compound & case & theory & remark & largest free energy barrier at 25 °C measured from the reactants or any preceding minimum [kJ/mol] & decadic logarithm of the Eyring–Polanyi rate per bond in s⁻¹ at 25 °C with etchant at 1 mol dm⁻³ \\
\hline
reaction in which H$_{2}$O$_{2}$ in water oxidizes the germanium–silicon bond of the SiGe model cluster GeH(GeH$_{3}$)(SiH$_{3}$)-SiH$_{3}$ & with 3 extra water molecules treated explicitly, 1 mol L⁻¹ etchant, oxidation via a multistep mechanism & ωB97M-V/C-PCM//B3LYP-D4 & this method missed its lab check; ωB97M-V's barriers for Ge and SiGe are far above those from measured etch rates & 131.0 & -10.2 \\